Pd2In (Pnma), (010) surface, 10.4 Å film; HSE06; near-Fermi-level density of states (DOS, window half-width ≈ 0.2 eV): 0.286 states/eV per atom
(11-20)-oriented NaCd4As3 surface (R-3m), 6.7 Å slab; SOGGA; near-Fermi-level density of states (DOS, window half-width ≈ 0.2 eV): 0.114 states/eV per atom
(100)-oriented ScAu3 surface (Pmmn), 4.8 Å slab; WC; near-Fermi-level density of states (DOS, window half-width ≈ 0.2 eV): 0.460 states/eV per atom
Sc5GeS4 (I4/m); LDA; near-Fermi-level density of states (DOS, window half-width ≈ 0.2 eV): 0.452 states/eV per atom
(110)-oriented NiSbTe surface (P2_13), 8.9 Å slab; HSE06; near-Fermi-level density of states (DOS, window half-width ≈ 0.2 eV): 0.314 states/eV per atom
(101)-oriented PdIn4 surface (P4/nbm), 8.5 Å slab; r²SCAN; near-Fermi-level density of states (DOS, window half-width ≈ 0.2 eV): 0.462 states/eV per atom
La5AgIn4 (P4/mmm); r²SCAN; near-Fermi-level density of states (DOS, window half-width ≈ 0.2 eV): 0.769 states/eV per atom
(110)-oriented YScAgCu surface (P4mm), 11.9 Å slab; vdW-DF-cx; near-Fermi-level density of states (DOS, window half-width ≈ 0.2 eV): 0.793 states/eV per atom